Calculated properties

HSE06 on r²SCAN geometries gives an O atom (bonded to 3 In; 2.65 Å from the defect) at an O vacancy (charge +2; the missing O was bonded to 3 In and 1 Ga; nearest metals Ga at 1.9 Å, In at 2.3 Å, In at 2.5 Å, In at 2.5 Å and In at 3.4 Å) in non-crystalline In-Ga oxide of metal composition In:Ga = 3:1 (remark: such values missed their lab check; a learned potential made the glass; includes a lasting rearrangement of the glass) a C_Q (e²qQ/h) of ¹⁷O of 5.28 MHz. LAK on r²SCAN geometries gives an O atom (bonded to 1 In, 1 Ga and 1 Zn at 1.86 to 2.09 Å) in amorphous InGaZnO₄ with a low mass density of 4.75 g cm⁻³ (defect-free, melt-quenched sample 8) (remark: such values missed their lab check; a learned potential made the glass) a C_Q (e²qQ/h) of ¹⁷O of 4.63 MHz. r2SCAN predicts that an O atom (bonded to 1 Ga and 2 Zn; 3.03 Å from the defect) at an O vacancy holding one H (charge +1; as H on metal; the missing O was bonded to 1 In, 1 Ga and 1 Zn; nearest metals Ga at 1.6 Å, In at 2.1 Å, Zn at 2.4 Å, Zn at 3.2 Å and Zn at 3.3 Å) in amorphous indium gallium zinc oxide with an atomic ratio of In:Ga:Zn = 1:1:2 (remark: such values missed their lab check; a learned potential made the glass) has a C_Q (e²qQ/h) of ¹⁷O of 4.59 MHz and a quadrupolar asymmetry parameter ηQ of 0.75. HSE06 on r²SCAN geometries gives an O atom (bonded to 2 In and 2 Zn; 3.13 Å from the defect) at interstitial H (charge -1; as a hydroxyl; nearest metals Zn at 2.4 Å, In at 2.6 Å, In at 2.7 Å, In at 2.7 Å and In at 2.8 Å) in amorphous In-Ga-Zn oxide (In:Ga:Zn = 5:1:3) (remark: such values missed their lab check; a learned potential made the glass; it may ionize in a larger cell; metals trap two of the electrons, and in HSE06 such forms are almost never as stable as charge +1) a C_Q (e²qQ/h) of ¹⁷O of -2.82 MHz. HSE06 on r²SCAN geometries gives an O atom (bonded to 2 Ga and 1 Zn at 1.84 to 1.99 Å) in amorphous Ga-Zn oxide (Ga:Zn = 2:1) (defect-free, quenched sample 1) (remark: such values missed their lab check; a learned potential made the glass) a C_Q (e²qQ/h) of ¹⁷O of 5.68 MHz. r2SCAN gives an O atom (bonded to 2 In and 1 Ga; 3.14 Å from the defect) at interstitial H (charge -1; as H on metal; nearest metals Zn at 1.6 Å, Zn at 1.7 Å, Ga at 3.1 Å, In at 3.3 Å and In at 3.3 Å) in amorphous indium gallium zinc oxide with an atomic ratio of In:Ga:Zn = 3:1:2 (remark: such values missed their lab check; a learned potential made the glass; usually not the lowest form at this charge) a C_Q (e²qQ/h) of ¹⁷O of 5.21 MHz and a quadrupolar asymmetry parameter ηQ of 0.27. LAK on r²SCAN geometries gives an O atom (bonded to 4 In; 3.04 Å from the defect) at interstitial H (charge -1; as a hydroxyl; nearest metals In at 2.4 Å, In at 2.6 Å, Zn at 2.6 Å, In at 2.6 Å and In at 3.3 Å) in amorphous In-Ga-Zn oxide (In:Ga:Zn = 2:1:1) (remark: such values missed their lab check; a learned potential made the glass; it may ionize in a larger cell; metals trap two of the electrons, and in HSE06 such forms are almost never as stable as charge +1) a C_Q (e²qQ/h) of ¹⁷O of -2.52 MHz. HSE06 on r²SCAN geometries gives an O atom (bonded to 3 In; 3.62 Å from the defect) at an O vacancy (charge 0; the missing O was bonded to 3 In; nearest metals In at 1.7 Å, In at 2.1 Å, In at 2.3 Å, In at 3.3 Å and In at 4.0 Å) in In₂O₃ in the amorphous state (remark: such values missed their lab check; a learned potential made the glass; the structure isn't a minimum in HSE06; it may ionize in a larger cell) a C_Q (e²qQ/h) of ¹⁷O of 4.36 MHz. HSE06 on r²SCAN geometries predicts that an O atom (bonded to 1 Ga and 3 Zn at 1.86 to 2.10 Å) in non-crystalline Ga-Zn oxide of metal composition Ga:Zn = 1:5 (defect-free, melt-quenched sample 2) (remark: such values missed their lab check; a learned potential made the glass) has a C_Q (e²qQ/h) of ¹⁷O of -4.06 MHz. HSE06 on r²SCAN geometries gives an O atom (neighbours Ga at 1.89 Å (which has 4 O), Ga at 1.90 Å (5 O), Ga at 1.99 Å (4 O); 3.97 Å from the defect) at an O vacancy holding one H (charge +1; as H on metal; the missing O was bonded to 2 Ga and 1 Zn; nearest metals Zn at 1.9 Å, Ga at 2.1 Å, Ga at 2.2 Å, Ga at 3.2 Å and Zn at 3.2 Å) in non-crystalline Ga-Zn oxide of metal composition Ga:Zn = 1:1 (remark: such values missed their lab check; a learned potential made the glass) a C_Q (e²qQ/h) of ¹⁷O of 4.79 MHz and a quadrupolar asymmetry parameter ηQ of 0.39. r2SCAN gives an O atom (bonded to 3 In and 1 Ga at 1.85 to 2.44 Å) in amorphous indium gallium zinc oxide with an atomic ratio of In:Ga:Zn = 2:2:1 (defect-free, melt-quenched sample 7) (remark: such values missed their lab check; a learned potential made the glass) a C_Q (e²qQ/h) of ¹⁷O of 2.48 MHz and a quadrupolar asymmetry parameter ηQ of 0.68. r2SCAN predicts that an O atom (bonded to 1 Ga and 2 Zn; 2.99 Å from the defect) at an O vacancy holding one H (charge -1; as H on metal; the missing O was bonded to 1 Ga and 3 Zn; nearest metals Zn at 1.5 Å, Zn at 1.6 Å, Zn at 1.8 Å, Zn at 2.0 Å and Zn at 3.3 Å) in non-crystalline Ga-Zn oxide of metal composition Ga:Zn = 1:2 (remark: such values missed their lab check; a learned potential made the glass; metals trap two of the electrons, and in HSE06 such forms are almost never as stable as charge +1; the sign means little, as η is near 1) has a C_Q (e²qQ/h) of ¹⁷O of -3.93 MHz and a quadrupolar asymmetry parameter ηQ of 0.94.